r2SCAN+U gives double perovskite Ba2ZnMoO6 a computed minimum direct band gap of 2.76 eV. HSE06 hybrid DFT predicts that KNaSb2O6 (R-3, No. 148) has a computed minimum direct band gap of 3.98 eV. HSE06 hybrid DFT gives HgZnSi2P4 (I-4, No. 82) a computed minimum direct band gap of 2.22 eV, a bandgap calculated with spin–orbit coupling (SOC) of 2.18 eV, a crystal density of 4.62 g cm⁻³ and an E_compound − E_competing phases of 5 meV/atom. HSE06 hybrid DFT gives AlWO4 (C2/m) a computed minimum direct band gap of 2.39 eV. r2SCAN+rVV10 predicts that In4As2Se9 (P31m) has a computed minimum direct band gap of 0.98 eV. HSE06 hybrid DFT gives Zn2Ge5N8 (P-42m) a computed minimum direct band gap of 2.86 eV and a bandgap calculated with spin–orbit coupling (SOC) of 2.86 eV. HSE06 hybrid DFT gives K2HgZn2SiTe6 (C2/c) a computed minimum direct band gap of 1.79 eV. r2SCAN+U predicts that Ca3Zn2V3O12 (I41/acd) has a computed minimum direct band gap of 0.82 eV. HSE06 hybrid DFT gives SnSiO4 (P-1) a computed minimum direct band gap of 3.35 eV. HSE06 hybrid DFT predicts that α-AgAlO2 has a computed minimum direct band gap of 4.15 eV. HSE06 hybrid DFT gives WFeSi (F-43m, No. 216) a computed minimum direct band gap of 1.43 eV and a bandgap calculated with spin–orbit coupling (SOC) of 0.58 eV. HSE06 hybrid DFT gives Si2BO4N (P63/m, No. 176) a computed minimum direct band gap of 6.60 eV. HSE06 hybrid DFT gives Se8S (C2, No. 5) a computed minimum direct band gap of 1.65 eV. HSE06 hybrid DFT predicts that TiNb3O6 (R-3) has a computed minimum direct band gap of 1.54 eV. HSE06 hybrid DFT predicts that ZnGa2SnN4 (Pc) has a computed minimum direct band gap of 2.18 eV, a bandgap calculated with spin–orbit coupling (SOC) of 2.18 eV, a crystal density of 6.38 g cm⁻³ and an E_compound − E_competing phases of 18 meV/atom. Experiment gives MnTe (NiAs type, P63/mmc) a smallest direct gap of 1.3 eV (approximate). HSE06 hybrid DFT gives MnTe (P4/nmm, No. 129) a computed minimum direct band gap of 2.41 eV. r2SCANh gives GeWO4 (P213, No. 198) a computed minimum direct band gap of 4.75 eV, a bandgap calculated with spin–orbit coupling (SOC) of 4.60 eV and a crystal density of 5.50 g cm⁻³. HSE06 hybrid DFT gives CuSi2N3 (Imm2) a computed minimum direct band gap of 3.40 eV, a crystal density of 4.59 g cm⁻³ and an E_compound − E_competing phases of 127 meV/atom. HSE06 hybrid DFT gives B2AsP (R3m) a computed minimum direct band gap of 3.76 eV. HSE06 hybrid DFT predicts that ZnSi5As2 (P-4m2) has a computed minimum direct band gap of 0.78 eV, a crystal density of 3.53 g cm⁻³ and an E_compound − E_competing phases of 33 meV/atom. HSE06 hybrid DFT gives InSbS4 (I-4) a computed minimum direct band gap of 2.78 eV. r2SCAN+U predicts that Hg2Ni3WO8 (P4332, No. 212) has a computed minimum direct band gap of 1.33 eV. HSE06 hybrid DFT predicts that IrPS (Pca21, No. 29) has a computed minimum direct band gap of 3.32 eV. r2SCAN+U gives Cu3PdO4 (Cmmm, No. 65) a computed minimum direct band gap of 1.17 eV. r2SCAN meta-GGA predicts that La2ZnO4 (Pnma, No. 62) has a computed minimum direct band gap of 3.33 eV. HSE06 hybrid DFT predicts that Li3AgPb2Te4 (P3m1, No. 156) has a computed minimum direct band gap of 1.50 eV. HSE06 hybrid DFT predicts that KNiF5 (P212121, No. 19) has a computed minimum direct band gap of 3.38 eV. HSE06 hybrid DFT gives Li2ScZrSb8O15N (C2, No. 5) a computed minimum direct band gap of 3.20 eV. HSE06 hybrid DFT predicts that (NO)(BF4) (Pnma) has a computed minimum direct band gap of 5.12 eV. HSE06 hybrid DFT predicts that Gd2Be3W2O12 (I41/acd, No. 142) has a computed minimum direct band gap of 4.05 eV. HSE06 hybrid DFT predicts that AlMo(BO3)2 (R-3, No. 148) has a computed minimum direct band gap of 3.94 eV, a bandgap calculated with spin–orbit coupling (SOC) of 3.77 eV, a crystal density of 4.49 g cm⁻³ and an E_compound − E_competing phases of 12 meV/atom. HSE06 hybrid DFT predicts that loellingite FeAs2 has a computed minimum direct band gap of 1.74 eV.